First-principles data

At the DFT-r2SCAN level, aluminum-site titanium in zinc blende aluminum phosphide (space group F-43m) shows a distance from the Ti atom to its nearest neighbour, P (charge +1) of 2.41 Å, a displacement of the Ti atom from the lattice site (charge +1) of 0.06 Å, a distance from the Ti atom to its nearest neighbour, P (charge 0) of 2.43 Å, a displacement of the Ti atom from the lattice site (charge 0) of 0.05 Å, a distance from the Ti atom to its nearest neighbour, P (charge -1) of 2.44 Å and a displacement of the Ti atom from the lattice site (charge -1) of 0.01 Å.